First-principles data

Crystal	System	Functional	Remark	Result
a free-standing (100) film of 6 cation layers cut from non-polar orthorhombic (Pbcn) HfO2	indexed on a 4.9 × 5.7 × 5.2 Å cell, in-plane lattice relaxed, with areas as cut, bare	HSE06 on r2SCAN+rVV10 geometries	this method missed its lab check; the k-mesh can miss a band edge	ionisation energy from the bulk band edge (mean of both faces) 9.07 eV
isolated slab with 6 metal-atom layers built from bulk P42/nmc Hf0.5Zr0.5O2 in the (110) orientation	indexed on a 3.6 × 3.6 × 5.2 Å cell, Hf and Zr in alternate planes, in-plane lattice relaxed, with areas as cut, bare	HSE06 on r2SCAN+rVV10 geometries	this method missed its lab check; the k-mesh can miss a band edge	ionisation energy from the bulk band edge (mean of both faces) 9.00 eV
slab model of the orthorhombic Pbcn ZrO2 (011) surface (free-standing, 7 cation layers)	bare slab, Miller indices for a 5.0 × 5.6 × 5.2 Å cell	r2SCAN+rVV10	not checked against measurements; the Pbcn crystal isn't quite a minimum; the film left that phase as it relaxed, and what it became depends on the search; the k-mesh can miss a band edge	average ionization potential of the two surfaces 6.75 eV; EA (average of both surfaces) 2.24 eV; calculated band gap Eg (counting any surface states) 4.51 eV
freestanding anatase (I41/amd) TiO2 (112) slab with 10 cation layers	before adsorption	one-shot HSE06 on r2SCAN+rVV10 orbitals and geometries	not checked against measurements; the k-mesh can miss a band edge	average ionization potential of the two surfaces 8.86 eV